First-principles data

## amorphous hydrogenated silicon nitride (SiN:H) with 20 atomic percent hydrogen (simulation cell Si44N62H26), reaction Si-N + HF → Si-F + H-N of one molecule with one Si-N bond, one representative bond of length 1.76 Å between the attacked Si (bound to 4 N) and the departing N (bound to 1 H and 2 Si, at 103° and 121° to the bond)
transition-state theory on r2SCAN+rVV10 results
remark: not checked against measurements; the glass is a bond-switching model; the attacked bond doesn't fully break; no tunnelling or back reaction
pre-exponential factor including the ZPE term at 25 °C (log10 of the value in s⁻¹): 12.8
log₁₀ of the elementary-step rate constant in s⁻¹ once the molecule has reached the bond, at 400 °C: 6.7
log10 per-bond rate (s⁻¹, equilibrated with 1 bar of gas, 400 °C): 0.2
pre-exponential factor including the ZPE term at 400 °C (log10 of the value in s⁻¹): 12.6
log₁₀ of the elementary-step rate constant in s⁻¹ once the molecule has reached the bond, at 900 °C: 9.2
log10 per-bond rate (s⁻¹, equilibrated with 1 bar of gas, 900 °C): 2.3

## hydrogenated amorphous silicon carbonitride (SiCN:H) with 39% H (modelled as Si36N22C28H54), reaction Si-H + HF → Si-F + H2 of one molecule with one Si-H bond, at one 1.5 Å bond picked for a low transition state, with the attacked Si bonded to 1 H, 2 N and 1 C, and the leaving H to 1 Si
transition-state theory on r2SCAN+rVV10 results
remark: not checked against measurements; the glass is a bond-switching model; the highest of 2 saddles; no tunnelling or back reaction
pre-exponential factor including the ZPE term at 900 °C (log10 of the value in s⁻¹): 14.4

## Si32C16O48H32 supercell representing OSG (SiCOH) with one CH2 bridge per three oxygen bridges, reaction Si-O + NH3 → Si-NH2 + H-O of one molecule with one Si-O bond, scission of a representative 1.64 Å bond, with 2 O and 2 C around the attacked silicon and 2 Si subtending 131° at the leaving oxygen
transition-state theory on r2SCAN+rVV10 results
remark: not checked against measurements; the glass is a bond-switching model; rough, as the saddle's unstable mode wasn't resolved; no tunnelling or back reaction
pre-exponential factor including the ZPE term at 900 °C (log10 of the value in s⁻¹): 11.4

## hydrogenated amorphous silicon carbide (SiC:H) with 42% H (modelled as Si40C44H60), reaction Si-CH3 + H2O → Si-OH + CH4 of one molecule with one Si-CH3 bond, at one 1.88 Å bond picked as typical, with the attacked Si bonded to 1 H and 3 C, and the leaving C to 3 H and 1 Si at angles of 109°, 111° and 115° to the bond
transition-state theory on r2SCAN+rVV10 results
remark: not checked against measurements; the glass is a bond-switching model; no tunnelling or back reaction
pre-exponential factor including the ZPE term at 25 °C (log10 of the value in s⁻¹): 14.0
log₁₀ of the elementary-step rate constant in s⁻¹ once the molecule has reached the bond, at 400 °C: -4.2
log10 per-bond rate (s⁻¹, equilibrated with 1 bar of gas, 400 °C): -12.0
pre-exponential factor including the ZPE term at 400 °C (log10 of the value in s⁻¹): 13.0
log₁₀ of the elementary-step rate constant in s⁻¹ once the molecule has reached the bond, at 900 °C: 2.8
log10 per-bond rate (s⁻¹, equilibrated with 1 bar of gas, 900 °C): -4.5